formula	space group	case	functional	remark	result
orthorhombic AlWSe3S	Amm2	-	GGA-PBEsol	doubtful: the cells may differ in a second way, such as a distortion that only some of them made, so their differences needn't come from the stated change	DOS near E_F (about ±0.4 eV) 0.411 states/eV per atom
Ga4Sb3P	P-43m	-	GGA-PBEsol	-	DOS near E_F (about ±0.4 eV) 0.058 states/eV per atom
Nb2CN	Imm2	-	HSE06	-	DOS near E_F (about ±0.4 eV) 0.398 states/eV per atom; Γ-point frequency of the computational cell's topmost phonon branch 638.5 cm^-1; mixing enthalpy with respect to P-6m2 NbN and P-6m2 NbC -26.32 meV per atom
monoclinic GaRh2Si2	C2/m	-	LDA	-	DOS near E_F (about ±0.4 eV) 0.256 states/eV per atom
trigonal Mo2B	P-31m	-	LDA	-	DOS near E_F (about ±0.4 eV) 0.521 states/eV per atom
orthorhombic GaAl2Mn6Si3	Immm	-	LDA	-	DOS near E_F (about ±0.4 eV) 0.752 states/eV per atom; spin polarization near E_F -37.77 %; largest atomic spin magnetic moment 1.860 μ_B
orthorhombic Al3Fe2Mn	Cmmm	-	PBEsol+SOC	-	DOS near E_F (about ±0.4 eV) 0.707 states/eV per atom; largest atomic spin magnetic moment 2.516 μ_B; magnitude of the largest atomic orbital magnetic moment 0.054 μ_B
orthorhombic PdSrSb	Cmcm	-	GGA-PBEsol	doubtful	DOS near E_F (about ±0.4 eV) 0.667 states/eV per atom
SnCGeSi5	Pmm2	-	HSE06	-	DOS near E_F (about ±0.4 eV) 0.059 states/eV per atom; isotropic shear modulus μ (Hill approximation) 64.22 GPa; VRH-averaged elastic modulus E 157.0 GPa; Γ-point frequency of the computational cell's topmost phonon branch 690.2 cm^-1; mixing enthalpy with respect to Pmm2 Sn2GeSi5 and Pmm2 C2GeSi5 160.5 meV per atom; VRH Poisson's ratio 0.223
trigonal Ir9Fe2Cr	P-3m1	-	r²SCAN	doubtful: two programs disagree under PBEsol	DOS near E_F (about ±0.4 eV) 0.829 states/eV per atom; mixing enthalpy with respect to Pm-3m FeIr3 and Pm-3m CrIr3 2.966 meV per atom
monoclinic Ni6Ru3WMo2	C2/m	-2.4% biaxial strain in the (001) plane	rev-vdW-DF2	-	DOS near E_F (about ±0.4 eV) 0.858 states/eV per atom
ZrTiGeSi3	C2	-	rev-vdW-DF2	-	DOS near E_F (about ±0.4 eV) 0.371 states/eV per atom